{"formula": "tetragonal Ag2 Cu1 Nb1", "sg": "P4/mmm, no. 123", "case": "on the lattice of NbRu2Cu", "xc": "DFT-LDA", "maximum local spin moment [Bohr magnetons]": 0.000}
{"formula": "cubic In1 Ir1 Mg1 Zr1", "sg": "F-43m, no. 216", "xc": "TM", "enthalpy of formation [eV atom⁻¹]": -0.51}
{"formula": "tetragonal Al1 Au1 Nb1", "sg": "I4mm, no. 107", "xc": "r2SCAN meta-GGA", "volume per atom [A^3/atom]": 16.6}
{"formula": "rhombohedral Al2 Hf1 N2", "sg": "R-3m, no. 166", "xc": "HSE06+D3(BJ)", "elastic modulus C33 [GPa]": 277.6, "elastic modulus C44 [GPa]": 103.4, "VRH Poisson's ratio": 0.246}